Computed values

| Formula | System | Functional | Remark | ⁷¹Ga quadrupolar coupling constant C_Q [MHz] | Quadrupolar asymmetry parameter η$_Q$ |
|---|---|---|---|---|---|
| InGaZnO$_4$ in the amorphous state | Ga atom (bonded to 4 O; 2.93 Å from the defect) at an O vacancy holding two H (charge 0; as two H on metals; the missing O was bonded to 2 In and 1 Ga; nearest metals In at 2.0 Å, Ga at 2.0 Å, In at 2.9 Å, Ga at 3.6 Å and Ga at 3.9 Å) | DFT (r2SCAN) | such values missed their lab check; a learned potential made the glass; includes a lasting rearrangement of the glass | -10.0 | 0.62 |